Relaxed structures from a DFT study of interstitial H in amorphous In-Ga-Sn oxide (In:Ga:Sn = 1:1:1)

They can include metastable forms and reference structures, such as a clean host or a free molecule. Learned potentials proposed many of the starting structures, and made any amorphous part.

A periodic cell (Ga19HIn19O95Sn19, charge +1), relaxed in HSE06:
153
Lattice="12.4022 0 0 0 12.4022 0 0 0 12.4022" pbc="T T T"
O 8.584 11.867 0.006
O 1.716 4.57 0.054
In 9.665 4.322 0.185
O 2.523 7.587 0.156
O 12.359 7.216 0.268
O 3.618 10.483 0.291
O 3.663 2.649 0.376
Sn 7.326 1.408 0.66
Sn 1.631 2.634 0.703
O 6.391 10.27 0.655
O 10.334 9.583 0.893
O 1.269 0.482 0.999
Sn 5.129 3.997 1.125
Ga 10.745 7.761 1.067
O 7.55 7.371 1.236
Ga 4.96 11.356 1.165
Ga 11.782 0.701 1.264
O 12.02 2.542 1.425
In 1.321 6.193 1.512
O 4.837 7.676 1.624
In 3.048 9.082 1.708
Ga 9.135 11.259 1.688
O 4.059 0.308 2.018
O 6.123 2.452 1.991
O 9.109 4.523 2.17
O 7.885 0.377 2.286
O 3.568 4.679 2.293
In 6.608 8.974 2.259
O 10.672 12.101 2.275
O 6.039 5.325 2.492
O 1.953 2.571 2.683
O 9.867 7.171 2.719
O 12.254 7.808 2.663
O 1.694 10.336 2.747
Sn 7.942 6.116 2.78
O 8.454 10.017 2.836
O 0.129 4.986 2.87
O 2.53 7.387 2.897
O 4.724 10.062 2.886
In 2.131 0.048 2.958
Ga 5.071 1.387 3.048
Sn 4.292 6.365 3.233
Sn 0.015 2.876 3.522
O 0.357 0.773 3.774
O 10.556 2.351 3.847
Ga 2.886 3.66 3.941
Ga 9.323 3.715 3.936
O 7.504 7.873 3.917
Sn 11.501 6.376 3.966
Sn 0.729 9.108 3.963
Ga 7.796 0.845 4.079
Sn 9.447 8.905 4.219
O 11.281 9.957 4.248
O 4.287 2.48 4.302
O 6.005 0.458 4.362
O 7.804 2.651 4.379
In 11.074 12.203 4.394
O 8.192 5.198 4.558
Ga 4.033 10.431 4.618
O 3.238 5.305 4.693
O 3.434 12.2 4.657
O 9.046 12.232 4.89
O 1.314 3.345 4.995
O 10.727 4.796 4.966
O 5.024 7.094 4.978
O 0.525 7.434 5.031
O 10.207 7.33 5.319
O 2.342 9.658 5.274
Sn 4.651 1.078 5.811
Ga 6.98 3.522 5.843
O 5.362 9.904 5.75
In 6.67 8.194 5.859
O 8.598 9.644 5.861
Sn 9.456 5.665 6.373
Sn 4.019 5.918 6.407
O 5.502 4.468 6.471
O 11.137 11.747 6.521
O 6.284 1.981 6.757
O 8.53 3.884 6.759
Ga 0.887 7.382 6.79
Sn 9.064 11.46 6.775
O 11.74 2.192 6.944
O 7.816 6.667 6.945
O 3.388 2.105 7.004
In 1.316 3.173 7.063
Ga 2.141 10.069 7.105
O 2.7 7.315 7.213
O 0.438 5.753 7.297
O 1.601 11.797 7.293
O 4.488 12.12 7.256
O 7.135 11.702 7.426
O 0.544 9.091 7.502
O 9.024 0.963 7.574
O 2.883 4.624 7.631
Sn 5.55 10.51 7.73
Sn 12.249 0.428 7.84
O 5.141 6.733 7.891
O 6.677 8.905 7.868
In 9.913 2.847 7.957
O 10.332 5.004 8.186
O 3.695 9.767 8.157
In 4.624 3.412 8.261
In 2.993 0.54 8.436
Ga 6.773 6.027 8.375
O 9.633 10.431 8.435
Sn 7.199 1.084 8.463
H 12.002 4.489 8.543
O 1.255 1.628 8.643
O 10.403 7.874 8.586
Ga 1.512 5.659 8.805
In 8.465 8.652 8.82
Sn 11.444 9.63 8.75
O 0.377 4.065 9.012
In 3.758 7.732 9.068
O 5.386 1.534 9.231
O 6.186 4.503 9.216
O 12.199 11.469 9.351
O 8.22 2.586 9.536
O 10.969 1.723 9.57
O 7.934 6.75 9.619
O 0.367 6.804 9.891
O 5.623 10.822 9.874
O 2.869 6.006 10.01
In 10.749 6.235 9.956
O 2.258 8.992 10.029
O 3.541 3.19 10.119
O 7.91 12.37 10.052
Ga 12.123 2.949 10.365
Ga 7.208 3.772 10.548
O 3.057 12.314 10.472
O 11.486 9.129 10.679
In 3.809 10.219 10.674
In 9.602 0.847 10.862
O 4.868 8.179 10.852
O 8.05 9.197 10.85
O 11.008 4.271 11.047
In 4.529 1.584 11.146
Ga 3.126 4.606 11.176
Sn 7.143 10.914 11.246
In 1.075 12.197 11.237
O 0.911 1.989 11.337
Sn 0.941 8.213 11.254
In 7.922 7.152 11.64
O 7.868 4.963 11.752
O 6.215 2.871 11.9
O 9.936 6.684 12.04
O 11.329 12.267 11.958
O 4.615 5.348 12.111
O 0.863 10.221 12.127
Ga 11.416 10.355 12.091
O 5.856 0.214 12.25
Ga 4.349 7.186 12.264
O 9.017 2.209 12.394

A periodic cell (Ga19HIn19O95Sn19, charge -1), relaxed in r2SCAN:
153
Lattice="12.4022 0 0 0 12.4022 0 0 0 12.4022" pbc="T T T"
In 9.627 4.319 0.127
O 1.638 4.655 0.166
O 3.594 2.718 0.318
O 2.414 7.58 0.255
O 3.6 10.421 0.278
Sn 7.307 1.346 0.63
O 12.245 7.681 0.619
O 6.395 10.225 0.57
O 10.145 9.745 0.704
Sn 1.556 2.699 0.753
O 1.193 0.519 0.915
Ga 10.433 7.884 0.896
Ga 11.709 0.763 1.137
Sn 5.137 3.967 1.122
O 7.446 7.342 1.114
Ga 4.963 11.329 1.087
O 11.966 2.576 1.519
O 4.793 7.645 1.604
Ga 9.102 11.232 1.61
In 1.148 6.279 1.658
In 3.071 9.066 1.757
O 4.046 0.294 1.932
O 6.1 2.392 1.992
O 9.127 4.508 2.132
In 6.616 8.966 2.209
O 10.654 12.103 2.162
O 7.859 0.339 2.273
O 3.577 4.639 2.302
O 6.061 5.293 2.472
O 9.727 7.367 2.534
O 2.025 2.424 2.685
Sn 7.959 6.131 2.69
O 1.638 10.268 2.727
In 2.088 -0.001 2.828
O 8.435 10.019 2.809
O 4.761 10.094 2.861
O 2.545 7.429 3.028
Ga 5.019 1.328 3.054
O 0.378 4.793 3.12
O 12.336 7.423 3.094
Sn 4.308 6.349 3.22
Sn 0.057 2.711 3.61
O 0.384 0.654 3.822
Ga 9.37 3.615 3.822
O 7.494 7.824 3.845
O 10.555 2.178 3.856
Ga 2.896 3.649 3.902
Ga 7.763 0.785 4.064
Sn 9.55 8.788 4.075
Sn 0.818 8.994 4.063
O 11.319 9.896 4.125
O 4.367 2.538 4.31
In 11.045 12.099 4.284
O 5.98 0.438 4.384
O 7.865 2.593 4.403
O 8.111 5.133 4.488
Sn 12.038 6.065 4.595
Ga 4.05 10.508 4.592
O 3.435 12.278 4.559
O 3.31 5.282 4.704
O 9.015 12.144 4.824
O 10.619 4.573 4.934
O 5.085 7.146 4.924
O 1.455 3.126 5.008
O 10.288 7.178 5.209
O 2.417 9.75 5.263
O 0.578 7.671 5.498
O 8.651 9.54 5.745
O 5.357 9.961 5.731
Sn 4.561 1.122 5.811
Ga 7 3.519 5.79
In 6.713 8.301 5.767
Sn 9.312 5.656 6.123
O 0.312 5.38 6.413
Sn 4.129 6.018 6.386
O 11.113 11.722 6.45
O 5.774 4.686 6.543
O 6.19 2.062 6.747
Sn 9.042 11.399 6.706
O 11.946 2.174 6.926
O 8.447 3.946 6.896
O 7.86 6.774 6.904
In 1.326 3.536 7.033
O 3.267 2.1 7.078
O 2.879 7.496 7.072
Ga 2.155 9.971 7.114
Ga 1.03 7.116 7.2
O 4.454 12.126 7.222
O 7.104 11.727 7.318
O 1.621 11.752 7.264
O 8.998 0.991 7.445
H 11.449 5.176 7.443
O 3.084 4.712 7.527
In 10.033 2.807 7.733
O 0.631 9.057 7.703
Sn 5.525 10.521 7.732
Sn 12.293 0.35 7.767
O 6.686 8.946 7.795
O 10.533 5.061 7.853
O 5.225 6.765 7.955
Ga 6.79 5.811 8.165
In 4.575 3.416 8.284
O 3.676 9.808 8.268
O 9.555 10.308 8.327
Sn 7.181 1.089 8.4
In 2.981 0.513 8.466
O 10.462 7.783 8.514
In 8.462 8.476 8.654
Sn 11.409 9.595 8.71
O 0.676 4.112 9.015
O 1.133 1.236 9.098
In 3.717 7.631 9.083
O 5.374 1.509 9.217
Ga 1.217 5.884 9.228
O 6.134 4.465 9.252
O 11.969 11.454 9.296
O 10.933 1.851 9.435
O 8.093 6.507 9.498
O 8.195 2.54 9.559
O 5.61 10.814 9.851
O 7.953 12.297 9.919
In 10.543 6.233 9.959
O 3.478 3.14 10.115
O 2.217 8.87 10.108
Ga 12.148 3.073 10.18
O 2.826 5.998 10.167
O 0.127 6.658 10.507
O 3.1 12.293 10.517
Ga 7.157 3.718 10.555
In 3.755 10.192 10.638
In 9.54 0.996 10.725
O 7.989 9.082 10.705
O 11.356 9.137 10.668
O 10.828 4.278 10.855
O 4.867 8.116 10.872
In 0.965 0.029 10.979
In 4.475 1.538 11.147
Ga 3.062 4.521 11.245
Sn 7.168 10.858 11.153
O 0.702 2.168 11.434
Sn 0.827 8.349 11.407
In 7.709 7.081 11.501
O 11.22 0.012 11.826
O 7.757 4.924 11.785
O 6.176 2.81 11.893
Ga 11.32 10.51 11.945
O 9.796 6.683 11.994
O 0.768 10.422 11.981
O 4.592 5.312 12.114
O 5.817 0.177 12.2
Ga 4.219 7.134 12.248
O 8.999 2.228 12.397
O 8.495 11.932 12.352

A periodic cell (Ga19HIn19O95Sn19, charge -1), relaxed in HSE06:
153
Lattice="12.4022 0 0 0 12.4022 0 0 0 12.4022" pbc="T T T"
In 9.607 4.299 0.121
O 1.664 4.652 0.189
O 3.598 2.697 0.322
O 2.417 7.593 0.258
O 3.6 10.388 0.286
Sn 7.292 1.343 0.636
O 12.258 7.7 0.627
O 6.383 10.239 0.569
O 10.167 9.771 0.691
Sn 1.57 2.7 0.755
O 1.202 0.523 0.923
Ga 10.447 7.912 0.889
Ga 11.725 0.765 1.143
Sn 5.132 3.954 1.118
O 7.451 7.345 1.103
Ga 4.942 11.325 1.082
O 11.985 2.575 1.51
O 4.808 7.638 1.601
Ga 9.108 11.244 1.604
In 1.153 6.289 1.664
In 3.083 9.041 1.784
O 4.036 0.27 1.96
O 6.076 2.377 1.988
O 9.134 4.532 2.114
In 6.618 8.967 2.189
O 10.648 12.125 2.163
O 7.863 0.358 2.273
O 3.618 4.601 2.322
O 6.08 5.294 2.438
O 9.728 7.399 2.522
O 2.018 2.438 2.684
Sn 7.967 6.147 2.676
O 8.438 10.019 2.783
O 1.651 10.249 2.75
In 2.082 12.392 2.84
O 4.755 10.073 2.869
O 2.579 7.365 2.996
Ga 5.01 1.317 3.065
O 0.36 4.815 3.116
O 12.366 7.443 3.107
Sn 4.335 6.32 3.212
Sn 0.063 2.733 3.587
O 0.371 0.665 3.793
O 10.569 2.223 3.848
Ga 9.366 3.644 3.818
O 7.487 7.836 3.823
Ga 2.904 3.633 3.917
Ga 7.759 0.806 4.059
Sn 9.536 8.799 4.063
Sn 0.778 9.024 4.089
O 11.3 9.915 4.12
O 4.348 2.501 4.33
In 11.035 12.126 4.279
O 5.983 0.442 4.389
O 7.86 2.612 4.395
O 8.134 5.157 4.458
Sn 12.028 6.087 4.59
Ga 4.042 10.489 4.597
O 3.439 12.258 4.572
O 3.341 5.261 4.698
O 9.014 12.178 4.832
O 10.617 4.606 4.922
O 5.1 7.116 4.917
O 1.442 3.123 5.003
O 10.266 7.189 5.193
O 2.398 9.745 5.269
O 0.531 7.701 5.515
O 8.632 9.564 5.704
O 5.348 9.942 5.737
Sn 4.566 1.098 5.825
Ga 7.003 3.487 5.821
In 6.716 8.292 5.752
Sn 9.307 5.657 6.111
O 0.323 5.387 6.372
Sn 4.134 6.001 6.378
O 11.105 11.751 6.429
O 5.777 4.666 6.541
O 6.203 2.025 6.75
Sn 9.04 11.402 6.695
O 8.486 3.92 6.859
O 7.85 6.751 6.891
O 11.958 2.157 6.969
In 1.304 3.565 7.018
O 3.285 2.07 7.096
O 2.88 7.475 7.051
Ga 2.15 9.957 7.121
Ga 1.031 7.104 7.195
O 4.466 12.114 7.242
O 1.623 11.741 7.265
O 7.111 11.707 7.341
H 11.43 5.186 7.448
O 8.997 0.975 7.468
O 3.091 4.682 7.496
In 10.04 2.79 7.732
O 0.621 9.068 7.715
Sn 5.526 10.502 7.731
Sn 12.301 0.323 7.763
O 10.523 5.066 7.843
O 6.692 8.936 7.773
O 5.2 6.755 7.947
Ga 6.768 5.832 8.175
In 4.563 3.408 8.292
O 3.679 9.791 8.26
O 9.563 10.269 8.271
Sn 7.182 1.07 8.412
In 2.976 0.492 8.467
O 10.438 7.78 8.574
In 8.445 8.484 8.678
Sn 11.402 9.582 8.714
O 0.673 4.107 9.018
O 1.126 1.175 9.122
In 3.696 7.623 9.071
O 5.39 1.514 9.228
O 6.136 4.45 9.231
Ga 1.207 5.892 9.226
O 11.915 11.45 9.273
O 10.907 1.898 9.472
O 8.019 6.549 9.498
O 8.173 2.521 9.564
O 5.614 10.792 9.855
O 7.959 12.287 9.931
In 10.59 6.257 10.006
O 3.494 3.149 10.13
O 2.222 8.876 10.114
Ga 12.146 3.09 10.2
O 2.825 5.989 10.151
Ga 7.144 3.711 10.544
O 0.158 6.661 10.545
O 3.117 12.287 10.514
In 3.765 10.176 10.648
In 9.529 1.002 10.729
O 7.985 9.101 10.715
O 11.389 9.146 10.668
O 10.85 4.312 10.896
O 4.838 8.109 10.86
In 0.984 0.043 10.994
In 4.478 1.545 11.142
Ga 3.064 4.534 11.245
Sn 7.163 10.863 11.159
O 0.723 2.18 11.435
Sn 0.845 8.361 11.417
In 7.729 7.087 11.501
O 7.787 4.928 11.738
O 11.221 0.027 11.828
O 6.177 2.825 11.909
Ga 11.334 10.528 11.927
O 9.8 6.723 11.984
O 0.776 10.448 11.959
O 4.582 5.312 12.13
O 5.804 0.191 12.211
Ga 4.218 7.138 12.251
O 8.971 2.224 12.392
O 8.473 11.938 12.359

A periodic cell (Ga19In19O95Sn19), relaxed in r2SCAN:
152
Lattice="12.4022 0 0 0 12.4022 0 0 0 12.4022" pbc="T T T"
In 9.712 4.319 0.108
O 1.702 4.687 0.188
O 2.493 7.63 0.195
O 3.637 2.806 0.34
O 12.317 7.426 0.347
O 3.601 10.548 0.349
Sn 7.344 1.383 0.638
O 6.384 10.245 0.582
Sn 1.587 2.73 0.787
O 10.301 9.682 0.771
Ga 10.554 7.809 0.884
O 1.224 0.538 0.963
O 7.457 7.314 1.107
Ga 11.742 0.758 1.185
Sn 5.193 4.016 1.216
Ga 5.001 11.385 1.177
O 11.979 2.595 1.504
In 1.206 6.294 1.626
Ga 9.149 11.219 1.615
O 4.82 7.676 1.663
In 3.087 9.104 1.729
O 4.058 0.376 1.964
O 6.142 2.429 2.019
O 9.146 4.514 2.113
In 6.637 8.96 2.188
O 10.666 12.113 2.2
O 7.861 0.341 2.269
O 3.602 4.665 2.381
O 9.744 7.368 2.53
O 6.072 5.333 2.575
O 2.005 2.481 2.729
Sn 7.997 6.138 2.702
O 1.654 10.331 2.689
O 8.455 10.01 2.791
In 2.105 0.058 2.874
O 4.765 10.136 2.856
O 2.539 7.451 2.972
O 12.296 7.526 2.951
Ga 5.038 1.397 3.082
O 0.35 4.865 3.094
Sn 4.286 6.389 3.285
Sn 12.397 2.771 3.589
O 0.36 0.714 3.824
O 10.505 2.223 3.84
O 7.459 7.831 3.845
Ga 9.343 3.68 3.87
Ga 2.867 3.668 3.961
Sn 0.779 9.081 3.963
Ga 7.763 0.828 4.053
Sn 9.538 8.797 4.085
O 11.304 9.934 4.16
In 11.029 12.159 4.327
O 5.976 0.461 4.387
O 4.336 2.56 4.35
O 7.801 2.641 4.369
O 8.224 5.194 4.502
Sn 11.995 6.143 4.524
Ga 4.057 10.515 4.589
O 3.418 12.275 4.593
O 3.148 5.335 4.754
O 8.996 12.18 4.837
O 1.344 3.223 5.027
O 10.701 4.595 4.975
O 4.944 7.156 5.046
O 10.329 7.217 5.257
O 0.784 7.645 5.293
O 2.402 9.762 5.256
O 5.408 9.989 5.678
Sn 4.571 1.097 5.833
Ga 6.928 3.507 5.795
In 6.69 8.265 5.774
O 8.639 9.546 5.753
Sn 9.406 5.634 6.279
O 5.569 4.583 6.517
Sn 3.971 5.935 6.455
O 11.088 11.727 6.481
O 0.173 5.636 6.558
Sn 9.014 11.414 6.709
O 6.199 2.021 6.765
O 8.383 3.919 6.823
O 7.809 6.724 6.878
O 11.778 2.207 6.984
In 0.962 3.634 6.983
O 3.301 2.103 7.059
Ga 0.709 7.335 7.083
Ga 2.105 10.099 7.076
O 7.081 11.724 7.334
O 1.536 11.818 7.316
O 4.385 12.101 7.253
O 9.014 0.973 7.518
O 2.9 4.615 7.64
O 2.458 7.055 7.637
O 0.521 9.122 7.591
Sn 5.501 10.516 7.691
Sn 12.169 0.406 7.843
O 6.621 8.909 7.806
O 5.097 6.75 7.904
In 9.876 2.901 7.952
O 3.67 9.668 8.044
O 10.269 5.022 8.083
Ga 6.722 5.876 8.192
In 4.587 3.357 8.272
Sn 7.187 1.076 8.426
O 9.488 10.324 8.35
In 2.921 0.593 8.468
O 10.439 7.797 8.492
In 8.419 8.487 8.681
Sn 11.329 9.62 8.733
O 0.67 4.158 9.005
Ga 1.811 5.619 8.998
O 1.064 1.272 9.137
O 5.389 1.504 9.243
O 6.122 4.457 9.216
In 3.856 7.779 9.18
O 11.91 11.451 9.329
O 10.941 1.838 9.525
O 8.208 2.563 9.548
O 7.828 6.639 9.503
O 0.472 6.852 9.722
In 10.853 6.125 9.815
O 5.599 10.8 9.83
O 7.929 12.324 9.973
O 3.507 3.168 10.136
O 2.33 9.017 10.06
Ga 12.257 3.019 10.186
O 3.06 6.013 10.258
Ga 7.171 3.752 10.537
O 3.111 12.354 10.511
O 8.063 9.132 10.744
O 11.452 9.08 10.661
In 9.586 0.905 10.79
In 3.801 10.3 10.751
In 1.009 0.023 11.046
O 11.074 4.303 10.958
O 4.945 8.218 10.96
In 4.52 1.576 11.176
Sn 0.939 8.284 11.24
Sn 7.168 10.858 11.171
Ga 3.195 4.508 11.357
O 0.836 2.167 11.452
In 7.832 7.089 11.512
O 7.869 4.923 11.732
O 6.222 2.844 11.909
O 9.907 6.676 11.905
O 11.298 12.364 11.878
O 0.865 10.368 11.956
Ga 11.429 10.444 11.979
O 5.847 0.204 12.234
O 4.705 5.348 12.198
Ga 4.317 7.164 12.291
O 9.057 2.212 12.399
O 8.554 11.889 12.361
